Simulation summary

## diamond cubic Si (Fd-3m), interstitial Cr, charge +1, spin 5/2, about Td symmetry, nucleus: Si with 4 Si at 2.36 Å, 6.09 Å from the atom with the most spin, mean of 24 alike
PBEsol on HSE06 geometries results
∫(ρ↑ − ρ↓) dV over the atom's Voronoi cell: 0.007 electrons